At the r²SCAN level, trigonal NaCsSeF6 [P312] ((0001)-plane biaxial strain: -2%) (remark: without LO-TO splitting) shows a top optical phonon of 528 cm⁻¹.
According to SOGGA11, tetragonal BaSiN2 [I-42d] ((110)-plane biaxial strain: +1.6%) (remark: without LO-TO splitting) has a top optical phonon of 995 cm⁻¹.
At the GGA-PBEsol level, orthorhombic Al3Cu2PtAg2 [Cmm2] (remark: without LO-TO splitting) shows a top optical phonon of 311 cm⁻¹.
According to r2SCAN+D3(BJ), rhombohedral Al2N [R-3m] (remark: without LO-TO splitting) has a top optical phonon of 610 cm⁻¹.
According to r²SCAN, Ga4AlP4As [Imm2] (+0.8% biaxial strain in the (010) plane) (remark: without LO-TO splitting) has a top optical phonon of 452 cm⁻¹.
According to MACE-MPA-0 (machine-learned potential), Cu2Pt3 [P-3m1] (remark: without LO-TO splitting) has a top optical phonon of 220 cm⁻¹.
According to SOGGA, rhombohedral Pd2MgBa [R-3m] (remark: without LO-TO splitting) has a top optical phonon of 291 cm⁻¹.
According to rVV10, trigonal GaIn5Se3S3 [P3m1] (under biaxial strain of +2.25% in the (0001) plane, other dimensions fixed) (remark: without LO-TO splitting) has a top optical phonon of 252 cm⁻¹.